Compound, Theory, Result
Cmcm TaB(010) on F-43m ZnSe(110), r²SCAN+rVV10, shortest interatomic distance across the interface 2.61 Å; interface dipole barrier -0.00247 eV
In2Ge2O7(010) [C2/m]/ZnTiO3(0001) [R-3], r²SCAN+rVV10, work of separation 1.54 J/m2; shortest interatomic distance across the interface 1.90 Å; interface dipole barrier 0.741 eV